DFT results

Formula & System & Theory & Remark & log10(net TOF / s⁻¹) at 150 °C, without competing reactions & log10(net TOF / s⁻¹) at 250 °C, without competing reactions & log10(net TOF / s⁻¹) at 350 °C, without competing reactions & log10(net TOF / s⁻¹) at 450 °C, without competing reactions \\
\hline
bare Ru(0001) & reaction C5HF6O2* + H2 → Hhfac + H* at a full inhibitor layer of hexafluoroacetylacetone (enol) (bound by Hhfac → C5HO2F6* + ½ H2; 2.5 per nm²), 1.57 nm² cell, gas at 10 Pa & transition-state theory on rev-vdW-DF2//r2SCAN+rVV10 & r2SCAN+rVV10 missed its lab check on layers' densities and losses; the adsorbed molecule has a nearly broken bond; the loss may only thin the layer; with estimated vibrations & -4.0 & -1.3 & 0.2 & 0.7 \\
2×1 reconstruction of the Si$_{0.5}$Ge$_{0.5}$ (100) surface terminated with one hydrogen per dimerized atom & reaction Ge-H* + PH3 → Ge-PH2* + H2, lateral cell area 1.22 nm², under 10 Pa of gas & transition-state theory on HSE06-D3(BJ)//r2SCAN+rVV10 & r2SCAN+rVV10 missed its lab check on sticking probabilities; one random arrangement of the alloy; with estimated vibrations & -20.9 & -16.7 & -13.8 & -11.7 \\